| formula | system | method | remark | initial-state Ga 1s binding-energy shift (relative to its element's mean in the defect-free film) [eV] | initial-state Ga 1s binding-energy shift (relative to the same atom without the defect) [eV] |
|---|---|---|---|---|---|
| amorphous 1:4:1 indium-gallium-zinc oxide | Ga atom (bonded to 4 O; 2.30 Å from the defect) at an O vacancy with one H 3.1 Å away (charge -1; as H on metal; the missing O was bonded to 3 Ga; the metals nearest to the vacant site are Ga at 1.6 Å, Ga at 2.3 Å, Ga at 2.6 Å, Ga at 3.0 Å and Zn at 3.2 Å) | r2SCAN | not checked against measurements; a learned potential made the glass; it may ionize in a larger cell; metals trap two of the electrons, and in HSE06 such forms are almost never as stable as charge +1; includes a lasting rearrangement of the glass; without the cell's charged background, about 0.2 eV higher per unit of positive charge; with the core hole its sign may differ | 0.19 | -0.19 |
| In-Ga-O in the amorphous phase (In:Ga at. ratio 1:2) | Ga atom (bonded to 4 O; 3.28 Å from the defect) at interstitial H (charge -1; as a hydroxyl; nearest metals Ga at 2.4 Å, Ga at 2.5 Å, Ga at 2.8 Å, In at 2.9 Å and In at 3.2 Å) | r2SCAN | not checked against measurements; a learned potential made the glass; metals trap two of the electrons, and in HSE06 such forms are almost never as stable as charge +1; includes a lasting rearrangement of the glass; without the cell's charged background, about 0.2 eV higher per unit of positive charge; with the core hole its sign may differ | 0.15 | -0.26 |